Task: estimate the DFT (r2SCAN) result for one fluorine atom introduced into the amorphous Mo2C structure (in one cell, at the highest saddle of the easiest endless path, with nearby atoms Mo 2.04, Mo 2.06, Mo 2.24, Mo 2.36, Mo 2.49 Å away, without zero-point energy) (remark: not checked against measurements; a most stable site has a host atom moved to another place, and a lower one may have been missed; an unconverged hop may be higher; for H in metallic glasses such barriers are mostly above the measured ones; a learned potential made the glass).
Answer: activation barrier for diffusion 1.84 eV

Q: What does DFT (r2SCAN) give for Li at an interstitial site in zinc-blende GeSi (ordered host, defect in charge state +1)?
A: The isotropic on-site force constant of Li is 3.6 eV/Å².